Within r2SCAN, Ti₅Te₄ in I4/m (-2% [110] uniaxial strain) (remark: doubtful: the average over energy may be far from the value at the Fermi level itself, and can even change the other way) is found to have a DOS within ~0.2 eV of E_F of 0.717 states/eV per atom.
Within r2SCAN, MnIrCoAl in P4/nmm (+0.8% [001] uniaxial strain) is found to have a DOS within ~0.2 eV of E_F of 0.590 states/eV per atom, a spin polarisation of the electronic states near the Fermi level of 24.03 %, a largest on-site spin moment of 3.551 μ_B, an orbital part of the moment on the most strongly magnetic element of 0.035 μ_B, an elastic strain energy of 0.373 meV/atom and a uniaxial stress σ (positive in tension) of 1.309 GPa.
Au₅Ag₄Sn in P3m1 was studied in LDA, where its DOS within ~0.2 eV of E_F equals 0.282 states/eV per atom.
epsilon-TiO was studied in TASK, where its DOS within ~0.2 eV of E_F equals 0.095 states/eV per atom.
Within rSCAN, β-MoGe₂ (+0.8% [110] uniaxial strain) is found to have a DOS within ~0.2 eV of E_F of 0.157 states/eV per atom and a ⟨v_F⟩ of 4.117 10⁵ m/s.
VIr₂Co in Pmmn was studied in MS-PBEl, where its DOS within ~0.2 eV of E_F equals 0.702 states/eV per atom.
Within vdW-DF2, SrGeS₃ in Pm3̄m is found to have a DOS within ~0.2 eV of E_F of 0.661 states/eV per atom, a G_H of 20.47 GPa, a Young's modulus (Voigt–Reuss–Hill average) of 53.43 GPa, a C11 of 86.64 GPa, a C12 of 25.25 GPa and a C44 of 15.52 GPa.
Within AM05, Co₃CuInBi in P3m1 is found to have a DOS within ~0.2 eV of E_F of 0.847 states/eV per atom, a spin polarisation of the electronic states near the Fermi level of 14.58 % and a largest on-site spin moment of 0.428 μ_B.